Simulation summary

r2SCAN+rVV10 run on CaF2 (calcium fluoride) [Fm-3m, No. 225], Te atom occupying a Ca lattice site, 1 in 8 finished: net spin moment of the cell = 2 μB, largest spin moment on one atom = 0.647 μB
LDA run on MnGa2S2Se2 [P1, No. 1], In atom occupying a Ga lattice site (site 2 of 2), 1 in 10 finished: net spin moment of the cell = 25 μB, largest spin moment on one atom = 4.354 μB
r2SCAN run on Na2LaTlI6 [R3, No. 146], neutral Na vacancy (site 2 of 2), 30-atom cell finished: net spin moment of the cell = 1 μB, largest spin moment on one atom = 0.200 μB
r2SCAN+D3(BJ) run on AgNCO [P21/m], Ge substituting for N, 1 in 8 finished: net spin moment of the cell = 1 μB, largest spin moment on one atom = 0.081 μB
MGGAC run on HfTi2SnS8 [P3m1, No. 156], neutral S vacancy (site 6 of 8), 36-atom cell (remark: doubtful: the moment doesn't fit the electron count, so bands are partly filled on this k-mesh) finished: net spin moment of the cell = 1.737 μB, largest spin moment on one atom = 0.581 μB
PBEsol run on YCrPt6 [P4/mmm, No. 123], neutral Pt vacancy (next to 4 Cr and 8 Pt), 32-atom cell (remark: doubtful) finished: net spin moment of the cell = 8.382 μB
PBEsol run on Ti3Si5C8 [Pm, No. 6], B atom occupying a Si lattice site (site 4 of 5), 1 in 10 finished: net spin moment of the cell = 0.970 μB, largest spin moment on one atom = 0.153 μB
r2SCAN+D4 run on Ga3BAs4 [P1, No. 1], Te atom occupying a B lattice site, 1 in 4 finished: net spin moment of the cell = 1 μB, largest spin moment on one atom = 0.238 μB
r2SCAN run on ScGaAl4N6 [P3m1], O substituting for N (site 2 of 6), 1 in 24 finished: net spin moment of the cell = 0.984 μB, largest spin moment on one atom = 0.172 μB
LDA run on ZrSi2O6 [C2/c], In substituting for Si, 1 in 8 finished: net spin moment of the cell = 1 μB, largest spin moment on one atom = 0.234 μB
r2SCAN run on GeAs2 (germanium diarsenide), neutral As vacancy (site 4 of 4) in a sheet, 48-atom cell finished: net spin moment of the cell = 1 μB, largest spin moment on one atom = 0.231 μB
r2SCAN+D4 run on ZnInGaSe3Te [P1], neutral Ga-on-Te antisite, 35-atom cell finished: net spin moment of the cell = 1 μB, largest spin moment on one atom = 0.155 μB
TASK run on Mg2Cd2SeTe3 [Pmm2, No. 25], neutral Cd vacancy (next to 2 Se and 2 Te), 32-atom cell finished: net spin moment of the cell = 0.008 μB, largest spin moment on one atom = 0.000 μB
PBEsol run on Sr2SnO4 (strontium orthostannate) [Cmce, No. 64], W atom occupying a Sn lattice site, 1 in 4 finished: net spin moment of the cell = 1.944 μB, largest spin moment on one atom = 0.882 μB
PBEsol run on HgZnC4N4S4 [P1], P substituting for S, 1 in 8 (remark: doubtful: it relaxed to a cell whose proportions differ from the given one's by over 8%) finished: net spin moment of the cell = 1 μB, largest spin moment on one atom = 0.213 μB
mBJ run on alpha-silver gallium oxide, Pb atom occupying an Ag lattice site, 1 in 7 finished: net spin moment of the cell = 1 μB, largest spin moment on one atom = 0.452 μB
PBEsol run on ordered Mg0.125Zn0.875O [R3m, No. 160], Co atom occupying a Zn lattice site (site 4 of 7), 1 in 21 (remark: doubtful: the moment doesn't fit the electron count, so bands are partly filled on this k-mesh) finished: net spin moment of the cell = 3.125 μB, largest spin moment on one atom = 2.422 μB
r2SCAN run on CaTiO3 (calcium titanate) [Imma, No. 74], neutral O vacancy (3-fold site), 40-atom cell (remark: doubtful: the moment doesn't fit the electron count, so bands are partly filled on this k-mesh) finished: net spin moment of the cell = 1.557 μB, largest spin moment on one atom = 0.111 μB
TASK run on 2H-tungsten ditelluride, Pb atom occupying a W lattice site, 1 in 8 (remark: doubtful: the moment doesn't fit the electron count, so bands are partly filled on this k-mesh) finished: net spin moment of the cell = 1.869 μB, largest spin moment on one atom = 0.545 μB
r2SCAN run on InAl3P2Sb2 [P3m1], neutral Al vacancy (next to 4 Sb), 32-atom cell (remark: doubtful: the moment doesn't fit the electron count, so bands are partly filled on this k-mesh) finished: net spin moment of the cell = 0.731 μB, largest spin moment on one atom = 0.051 μB
MS0 run on CuAlTe2 (copper aluminum ditelluride) [I-42d, No. 122], Mo atom occupying an Al lattice site, 1 in 8 finished: net spin moment of the cell = 1 μB, largest spin moment on one atom = 0.804 μB
PBEsol+D3 run on GaAl2P2As [Cm, No. 8], neutral P vacancy (next to 2 Al and 2 Ga), 36-atom cell (remark: doubtful) finished: net spin moment of the cell = 0.079 μB, largest spin moment on one atom = 0.017 μB
N12 run on La2CN3Cl [Cmmm], Te substituting for Cl, 1 in 4 (remark: doubtful) finished: net spin moment of the cell = 0.346 μB, largest spin moment on one atom = 0.083 μB
LDA run on Hf2ZrS4Se2, neutral S vacancy (site 3 of 4) in a sheet, 27-atom cell (remark: doubtful) finished: net spin moment of the cell = 0.469 μB, largest spin moment on one atom = 0.058 μB
PBEsol run on TiCrIr6 [P4/mmm, No. 123], Ru atom occupying an Ir lattice site (site 2 of 2), 1 in 24 (remark: doubtful) finished: net spin moment of the cell = 0.733 μB, largest spin moment on one atom = 0.339 μB
r2SCAN run on InGaPAs [P-4m2, No. 115], Ge atom occupying a P lattice site (next to 4 In), 1 in 8 (remark: doubtful) finished: net spin moment of the cell = 0.266 μB, largest spin moment on one atom = 0.065 μB
LDA run on InGa3Al4As8 [Pm, No. 6], neutral As vacancy (site 6 of 8), 64-atom cell (remark: doubtful) finished: net spin moment of the cell = 0.248 μB, largest spin moment on one atom = 0.070 μB
r2SCAN+D3(BJ) run on LiScTi2O6 [R3, No. 146], neutral Li-on-Sc antisite defect, 40-atom cell finished: net spin moment of the cell = 2 μB, largest spin moment on one atom = 0.478 μB
LDA run on orthorhombic MgSiN2 [Pna21], Re substituting for Mg, 12.5% Re finished: net spin moment of the cell = 1 μB
PBEsol run on ScInAl6N8 [P3m1, No. 156], neutral N vacancy (site 1 of 8), 64-atom cell (remark: doubtful) finished: net spin moment of the cell = 0.250 μB, largest spin moment on one atom = 0.021 μB
PBEsol run on In4Al3P7 [R3m, No. 160], O atom occupying a P lattice site (site 4 of 7), 1 in 21 (remark: doubtful: the moment doesn't fit the electron count, so bands are partly filled on this k-mesh) finished: net spin moment of the cell = 0.875 μB, largest spin moment on one atom = 0.050 μB
HSE06 run on CoC4N2H4Cl2, neutral C vacancy in a sheet, 26-atom cell finished: net spin moment of the cell = 6 μB, largest spin moment on one atom = 2.712 μB